compound  space group  system  functional  remark  result
the reaction Cu(hfac)(vtms)(g) + [AlCl3]2(g) + 2 H2(g) → CuAl(s) + Al(hfac)Cl2(g) + vtms(g) + 4 HCl(g)  -  hfac: hexafluoroacetylacetonate, vtms: vinyltrimethylsilane, SiC5H12  CCSD(T) with measured sublimation enthalpies and rev-vdW-DF2's formation energy of the solid  -  reaction enthalpy at 298 K 3.33 eV
wurtzite aluminum nitride  -  N_i defect, total spin moment of 2 μB in the +1 charge state and 1 μB in the 0 charge state  DD-r2SCAN  such values missed their lab check  vertical optical emission energy, conduction band to defect, charge +1 before capture 2.62 eV; vertical excitation energy from the defect level to the CBM, initial charge state 0 5.28 eV; vertical emission energy for radiative hole capture at charge state 0 1.36 eV; vertical excitation energy from the VBM to the defect level, initial charge state +1 4.03 eV
an N vacancy with added Cl near the interface of Si3N4 on the polar faces of Al0.25Ga0.75N  -  1.2 Å into the amorphous Si3N4 from interface 1, the metal face, (0001), of Al0.25Ga0.75N against Si3N4  hybrid DFT (HSE06)  one site in one model; this method missed its lab check  isotropic 29Si hyperfine splitting constant of the atom bearing the most spin density, in the +1 charge state -787.8 MHz
loss of a C atom from CC(O)CHCO* to the Rh(100) surface, leaving OCCHCO* + C*  -  -  rev-vdW-DF2  -  C–C distance at the transition state (breaking bond) 2.14 angstrom; rigid-slab imaginary frequency at the first-order saddle point, given as a positive number 311 cm-1; Bader charge on the adsorbate in the transition state (net) -1.02 e; ΔZPE‡ (forward) -0.07 eV
gas-phase reaction Cu(Me-amd) + H → Cu(CH3NC(CH2)NCH3) + H2  -  Me-amd: N,N'-dimethylacetamidinate  transition-state theory with Eckart tunneling on ωB97M-V//ωB97X-D3(BJ)  not checked against measurements  log₁₀ of the second-order rate constant (cm³ molecule⁻¹ s⁻¹) in the infinite-pressure limit at 100 °C -15.3; log₁₀ of the second-order rate constant (cm³ molecule⁻¹ s⁻¹) in the infinite-pressure limit at 200 °C -14.4; log₁₀ of the second-order rate constant (cm³ molecule⁻¹ s⁻¹) in the infinite-pressure limit at 300 °C -13.8; log₁₀ of the second-order rate constant (cm³ molecule⁻¹ s⁻¹) in the infinite-pressure limit at 400 °C -13.4
bixbyite yttrium oxide  -  Sb_Y defect, ground-state structure at each charge state q  DD-r2SCAN  not checked against measurements  diagonal component of the isotropic elastic dipole tensor, P_11 = P_22 = P_33 (charge state 0, positive for lattice expansion) 2.1 eV
4H-SiC  P63mc  Ag on Si's site, 4H polytype, charge +1, spin 1, on the hexagonal site of Si, about C1 symmetry, nucleus: C with 4 Si at 1.87 to 1.89 Å, 2.9 Å from the atom with the most spin  DD-PBE0 on HSE06 geometries  -  isotropic ¹³C hyperfine coupling constant 7.04 MHz; b(¹³C) (where A∥ = a + 2b) 2.45 MHz; net spin within the atom's Voronoi cell 0.043 electrons
HCl* to Cl* + H* step over Si-terminated Mo3Si(110) pre-covered by O at 11.8 per nm²  -  surface cell area 1.35 nm²  r2SCAN+rVV10//rev-vdW-DF2  the same calculation in rev-vdW-DF2 missed its lab check on clean surfaces' barriers; the surface itself rearranges; an adsorbed state may be short-lived; the layer has a lower arrangement that the search missed  intrinsic activation energy of the surface step, from the adsorbed reactant 0.71 eV
water attack on cluster-modeled SiO2 (Si(OH)F2-OSiH3) with Si-O bond rupture in aqueous solution  -  1 additional explicit water molecule(s), neat water, associative pathway  DLPNO-CCSD(T)/CBS//B3LYP-D4 plus ωB97M-V/SMD solvation  this method missed its lab check; in ωB97M-V/SMD it lies below a neighboring minimum, so is no barrier from that side  ΔG(separated reactants → H-transfer TS3) at 25 °C 66.8 kJ mol⁻¹; ΔG(TS4) vs. separated reactants (Si–O cleavage, 25 °C) 46.4 kJ mol⁻¹
clean monoclinic ZrO2(-111) surface  -  N atom (bonded to 2 C and Hf, and to Zr of the surface; one of 2 alike) of intact adsorbed HfCp(NMe2)3, adsorbed at an areal density of 0.75/nm²  PBEsol ΔSCF on r2SCAN+rVV10 geometries  not checked against measurements  N 1s core-level shift (CLS) vs. N bonded to 2 C and Hf in gas-phase CpHf(NMe2)3, averaged over 3 such atoms -0.10 eV
(101)-oriented alpha-cristobalite SiO2 with 4.9 Q3 Si-OH surface sites per nm²  -  band of the bend of OH bonded to Si (mixed with the Si-O stretch of OH bonded to Si; motion of the slab's own bonds; the higher in wavenumber of 2 such; one mode per cell) at the reacting site after the step O-HfCl3* + H2O2 → O-HfCl2(OOH)* + HCl (earlier: HfCl4 binds at O-H and loses Cl as HCl), cell area 1.6 nm²  rev-vdW-DF2  such values missed their lab check in r2SCAN+rVV10; the product may have lower forms  harmonic frequency ω 951 cm-1
Nb in place of one Ru atom in the top plane of the Al/Ru-terminated RuAl(110) surface  -  -  BEEF-vdW on rescaled rev-vdW-DF2 geometries  the same calculation in rev-vdW-DF2 missed its lab check on pure metals  reaction energy ΔE for host + Nb(s) → Nb-substituted host + Ru(s) 0.14 eV; impurity segregation energy, E(this site) − E(same site type 4.2 Å deep) -0.42 eV
first intermediate in the aqueous cleavage of the Si-N bond of Si(NH2)2-NH in the ring Si(NH2)2NH(SiH2NH)3 (a cluster model of silicon nitride) by F⁻  -  3 further explicit waters, etchant at 1 mol/L, associative path; at this point: adduct  ωB97M-V/SMD//B3LYP-D4  -  WBI(Si–N_leaving) 0.74; intrinsic atomic orbital (IAO) charge on the Si center 1.72 e; IAO charge on the leaving N -1.18 e; Si–F Wiberg index for the newly created bond 0.26
silicon at the coincidence-site-lattice interface between copper (111) and tantalum-terminated rock-salt TaN(111)  -  A = 0.72 nm² per solute, coincidence lattice of 13:9 surface meshes, azimuthal rotation 13.9°, TaN strained by -2.3% and -2.3%  DFT (r2SCAN)  this method missed its lab check; an idealized interface, with no sites tried inside the TaN; the partner has distorted; the conductor would break within itself first  Rice-Wang change in cleavage work per impurity atom (negative when embrittling), impurity left on the Cu side of the cleaved interface 0.15 eV; ΔW_sep per unit area, solute staying with the Cu slab on separation 0.03 J m-2
TiN(111), with a full layer of NH in the places of the next N  -  reaction N-H* + AlCl3 → N-AlCl2* + HCl (first ligand exchange), 0.93 nm² cell  rev-vdW-DF2//r2SCAN+rVV10  r2SCAN+rVV10 missed its lab check on barriers  activation barrier relative to the adsorbed state 0.86 eV; TS energy vs. separated reactants -0.98 eV; reverse barrier from the adsorbed products 0.20 eV; energetic span δE, max(E_j − E_i) with state j after state i, desorption included 1.07 eV
amorphous indium gallium zinc oxide with an atomic ratio of In:Ga:Zn = 2:3:1  -  H atom (of a hydroxyl; nearest O at 0.983 and 1.84 Å; its O has In at 2.29 Å (which has 6 O), In at 2.38 Å (5 O), In at 2.41 Å (6 O)) at interstitial H (charge -1; as a hydroxyl; nearest metals Ga at 2.3 Å, In at 2.8 Å, In at 2.8 Å, In at 2.9 Å and Ga at 2.9 Å)  HSE06 on r2SCAN geometries  such values missed their lab check, which had only other elements; a learned potential made the glass; metals trap two of the electrons, and in HSE06 such forms are almost never as stable as charge +1; includes a lasting rearrangement of the glass  ²H quadrupolar coupling constant (C_Q) 0.236 MHz; electric-field-gradient (EFG) asymmetry η 0.04
AlN (wurtzite, anion-site occupancy: C 4.17%, O 4.17%)  -  Al48C2N44O2 cell at zero stress, most favorable ferroelectric switching path found without constraints in 48 formula units  DFT (LDA)  not checked against measurements  polarisation switching barrier 86.9 meV per formula unit
gas-phase dissociation Ti(NMe2)3(OSiH3) → Ti(NMe2)2(OSiH3) + NMe2  -  -  r2SCAN-D4//ωB97X-D3(BJ)  not checked against measurements  BDE(0 K) 3.32 eV
gas-phase DEA pathway of LaCl3(CO) with LaCl3⁻ as the ionic fragment and CO as the neutral fragment  -  -  r2SCAN-D4//ωB97X-D3(BJ)  not checked against measurements  thermodynamic threshold energy at 0 K -1.01 eV
interstitial-type O defect near the boundary of non-crystalline HfO2 on non-crystalline In3GaZn2O8  -  d = 4.3 Å from interface 2 (a-In3GaZn2O8 side), In_1O_2 neighbour shell at q = +2, In_3Zn_1 at q = -2  TASK  one site in one model; includes a wider rearrangement of the stack; not converged with the cell's size; its depth differs with its charge; the same calculation in HSE06 missed its lab check  effective electron correlation energy, U_eff, of the defect in charge state 0 1.32 eV
TiBr4* → TiBr3* + Br* on Si-terminated C54-TiSi2(111) with 5.9 I/nm² preadsorbed  -  surface cell area 1.36 nm²  rev-vdW-DF2  this method missed its lab check on clean surfaces' barriers; the layer has a lower arrangement that the search missed; the layer rearranges into a higher form than its reference, and a lower one may exist; any barrier to entering the layer is left out; only an estimate, as no saddle converged  TS energy vs. gas-phase reactant -0.19 eV
the transition state for diffusion of H into the Cu(100) surface  -  the most weakly bound atom of an adsorbed layer of 15.4 H atoms/nm² (9 per cell), with the others left on the surface, between its most stable site up to 2.15 Å deep and that 2.15 to 4.3 Å deep  rev-vdW-DF2  the saddle leads to a state with another adatom moved  lower frequency of the two H modes orthogonal to the reaction coordinate in a rigid host 1331 cm-1; frozen-host vibration frequency of the hydrogen atom for the harder of its two modes transverse to the path 1468 cm-1
surface reaction cyclo[CH(O)CHCHCHCH](ads) → Cp(ads) + O(ads) on Ir(100)  -  -  rev-vdW-DF2  not checked against measurements  reaction energy with each species adsorbed separately -0.77 eV
HCOOH(ads) → HCO(ads) + OH(ads) on Cl-covered Ru(0001), initial Cl coverage 5.9 atoms nm⁻²  -  surface cell area 1.02 nm²  optB88-vdW//rev-vdW-DF2  the same calculation in rev-vdW-DF2 missed its lab check on clean surfaces' barriers; the barrier may be too high, as the path starts above the reactants' lowest state; any barrier to entering the layer is left out  TS energy vs. gas-phase reactant -0.05 eV
α-Al2O3 (0001) (hydroxylated, bridging OH: 15.3 nm⁻²)  -  Al atom (in C4H10AlO4; bonded to O and C, and to 3 O of the surface) of the adsorbed product of the step O-AlMe(OiPr)* + O3 → O-AlMe(OCMe2-OOOH)* (earlier: AlMe2(OiPr) monomer binds at O-H and loses Me as CH4), adsorbed at an areal density of 0.73/nm²  r2SCAN+rVV10  the product may have lower forms  length of the Al–O bond 1.84 angstrom; length of the Al–C bond 1.97 angstrom; shortest Al–O bond length to the surface 1.77 angstrom; maximum bond length r_max(Al–O_surf) 2.14 angstrom; z coordinate relative to the highest non-hydrogen atom of the slab without adsorbate 1.3 angstrom
monoclinic (P21/c) ZrO2 with Ca on 6.25% of the cation sites and Ta on 12.5% of the cation sites  -  stress-free, one quasi-random Zr26Ta4Ca2O64 cell  r2SCAN+rVV10  -  mean atomic charge of Ta from Bader analysis 3.02 e; mean atomic charge of Zr from Bader analysis 2.68 e; mean atomic charge of Ca from Bader analysis 1.58 e; mean atomic charge of O from Bader analysis -1.33 e
monolayer of WS2  -  one impact of a neutral 25 eV Ar atom, incident along the normal, on a line that passes 1.08 Å from S at the top and 1.12 Å from W 1.6 Å below the top, slab at 0 K, depths below the host's highest atom, negative above it  r2SCAN molecular dynamics  one trajectory, not a mean  potential energy change ΔV at 67.4 fs along the trajectory 14.57 eV; potential energy change ΔV at 85.5 fs along the trajectory 16.90 eV; potential energy change ΔV at 100.3 fs along the trajectory 17.08 eV; potential energy change ΔV at 127 fs along the trajectory 17.02 eV; potential energy change ΔV at 140 fs along the trajectory 16.60 eV; potential energy change ΔV at 180.6 fs along the trajectory 7.96 eV
homogeneous gas reaction in which MoHF5 and SiH4 swap ligands to yield MoH2F4 and SiH3F  -  -  ωB97X-D3(BJ)  a species has a lower, rearranged form  entropy of reaction at 298 K and 1 bar 17.8 J/(mol K); zero-point vibrational energy contribution to the heat of reaction 1.1 kJ mol⁻¹
amorphous Zr2Al2O7  -  reaction Al-O + H2 → Al-H + H-O of one molecule with one Al-O bond, at one 1.81 Å bond picked for a low transition state, with the attacked Al bonded to 5 O, and the leaving O to 1 Al and 2 Zr at angles of 101° and 125° to the bond  r2SCAN+rVV10  barely checked against measurements; a learned potential made the glass; other bonds change too; probably about 0.2 eV too low, to judge by coupled cluster on molecules; the search is unsure in glasses with a metal; the attacked bond doesn't fully break  reaction barrier measured from the free molecule and the empty glass 1.37 eV; barrier height from the molecule's lowest-energy configuration adjacent to the bond 0.80 eV
bare Ge(111)-(2×2) surface with adatoms  -  reaction SiH2I2(g) → SiH2I* + I* (dissociative adsorption; SiH2I goes to the Ge rest atom and I to the Ge adatom) at an adatom and the nearest rest atom (bare Ge and bare Ge), 1.66 nm² surface cell  r2SCAN+rVV10  -  zero-point energy correction to the activation energy from the adsorbed state -0.01 eV; change in the transition-state energy on including ZPE, versus separated reactants 0.00 eV; ΔZPE_ads before reaction 0.00 eV; zero-point vibrational energy (ZPVE) correction to the reaction energy of the product relative to the separated reactants 0.01 eV
diamond cubic silicon  Fd-3m, No. 227  Si_i–Bi_Si complex, M_tot = 0 μ_B at q = +1, M_tot = 1 μ_B at q = 0, metastable state at q = +1  DD-r2SCAN + one-dimensional multiphonon theory with HSE06 coupling  it has rearranged away from the named sites; other routes probably dominate; such values missed their lab check badly, and real capture can be far faster  direct non-radiative multiphonon capture cross-section for holes at 300 K, defect initially in charge state 0 1.2e-23 cm²
gaseous WO(NEt2)2  -  name: bis(diethylamido)oxotungsten  ωB97M-V//ωB97X-D3(BJ)  not checked against measurements  adiabatic electron affinity (AEA) 0.34 eV